[DFT-r2SCAN] orthorhombic Tl2Ba2O5 (Pnma): magnetic moment = 0.00 Bohr magnetons per atom
[DFT-r2SCAN] rhombohedral NaNi4Sb2 (R-3m): magnetic moment = 0.00 Bohr magnetons per atom
[DFT-r2SCAN] triclinic Na2BaSiO4 (P-1): magnetic moment = 0.00 Bohr magnetons per atom
[DFT-r2SCAN] monoclinic CdInAlTe4 (Pc): magnetic moment = 0.00 Bohr magnetons per atom